| Compound | Space group | System | Functional | Remark | Site spin magnetisation (Voronoi-cell integration) [electrons] | s-orbital spin population in the atom's PAW sphere [electrons] | Local p-channel spin population (PAW-sphere projection) [electrons] | d-projected spin magnetization within the atom's PAW sphere [electrons] |
|---|---|---|---|---|---|---|---|---|
| 4H-SiC | P63mc, no. 186 | Sc-Mg pair (Sc_Si–Mg_Si), 4H polytype, charge 0, spin 3/2, on the hexagonal site of Si and the quasi-cubic site of Si, about Cs symmetry, nucleus: Si with 4 C at 1.82 to 1.88 Å, 3.95 Å from the atom with the most spin, mean of 2 alike | HSE06 | the ground state is unsure | 0.005 | -0.003 | -0.003 | 0.009 |